Calculated properties

1. Ba8Mn8O21 in C2, no. 5: r²SCAN maximal altermagnetic spin-splitting energy 0.33 eV, avg. altermagnetic splitting ΔE_avg 0.035 eV, altermagnetic (AM) stabilisation energy ΔE = min(E_non-AM) − min(E_AM) 4.0 meV per magnetic atom
2. LiMnO2 (lithium manganese dioxide) in I4_1/a, no. 88: r2SCAN+U maximal altermagnetic spin-splitting energy 0.48 eV, avg. altermagnetic splitting ΔE_avg 0.157 eV, altermagnetic (AM) stabilisation energy ΔE = min(E_non-AM) − min(E_AM) 3.8 meV per magnetic atom
3. Ba3Gd4O9 in R32, no. 155: r²SCAN maximal altermagnetic spin-splitting energy 0.09 eV, avg. altermagnetic splitting ΔE_avg 0.014 eV, altermagnetic (AM) stabilisation energy ΔE = min(E_non-AM) − min(E_AM) 0.2 meV per magnetic atom
4. Fe2O(PO4) in C2/c, no. 15: r2SCAN+U maximal altermagnetic spin-splitting energy 0.55 eV, avg. altermagnetic splitting ΔE_avg 0.192 eV, altermagnetic (AM) stabilisation energy ΔE = min(E_non-AM) − min(E_AM) 27.6 meV per magnetic atom
5. Ho2Cu2O5 in Pna2_1, no. 33: r²SCAN maximal altermagnetic spin-splitting energy 0.04 eV, avg. altermagnetic splitting ΔE_avg 0.004 eV, altermagnetic (AM) stabilisation energy ΔE = min(E_non-AM) − min(E_AM) 0.4 meV per magnetic atom
6. La2Y2MnFe3O12 in P2_1/c, no. 14: r²SCAN maximal altermagnetic spin-splitting energy 0.15 eV, avg. altermagnetic splitting ΔE_avg 0.046 eV, altermagnetic (AM) stabilisation energy ΔE = min(E_non-AM) − min(E_AM) 6.9 meV per magnetic atom
7. Cm2Zr2O7 in Fd-3m, no. 227: r²SCAN maximal altermagnetic spin-splitting energy 0.31 eV, avg. altermagnetic splitting ΔE_avg 0.067 eV, altermagnetic (AM) stabilisation energy ΔE = min(E_non-AM) − min(E_AM) -0.2 meV per magnetic atom
8. InCmO3 in R3c: r²SCAN maximal altermagnetic spin-splitting energy 0.15 eV, avg. altermagnetic splitting ΔE_avg 0.013 eV, altermagnetic (AM) stabilisation energy ΔE = min(E_non-AM) − min(E_AM) 1.8 meV per magnetic atom
9. ZnFeVO5 in C2/c: r2SCAN+U maximal altermagnetic spin-splitting energy 0.23 eV, avg. altermagnetic splitting ΔE_avg 0.063 eV, altermagnetic (AM) stabilisation energy ΔE = min(E_non-AM) − min(E_AM) 1.7 meV per magnetic atom
10. Mn2SiO4 (manganese(II) orthosilicate) in I-42d, no. 122: r²SCAN maximal altermagnetic spin-splitting energy 0.13 eV, avg. altermagnetic splitting ΔE_avg 0.025 eV, altermagnetic (AM) stabilisation energy ΔE = min(E_non-AM) − min(E_AM) 15.4 meV per magnetic atom
11. Co2ZrO4 in I4_1/a, no. 88: r²SCAN maximal altermagnetic spin-splitting energy 0.51 eV, avg. altermagnetic splitting ΔE_avg 0.119 eV, altermagnetic (AM) stabilisation energy ΔE = min(E_non-AM) − min(E_AM) 18.3 meV per magnetic atom
12. SmBiMn2Si2O10 in C2: r²SCAN maximal altermagnetic spin-splitting energy 0.31 eV, avg. altermagnetic splitting ΔE_avg 0.060 eV, altermagnetic (AM) stabilisation energy ΔE = min(E_non-AM) − min(E_AM) 0.4 meV per magnetic atom